DFT results

| formula | symmetry | case | functional | lowest q = 0 optical phonon frequency ν_opt (minus sign if imaginary) [cm⁻¹] |
|---|---|---|---|---|
| VRhSn | F-43m | on the lattice of TaRhSn | r2SCAN meta-GGA | 168.5 |
| Fr2CuAgO4 | Amm2, #38 | - | GGA-PBEsol | 42.70 |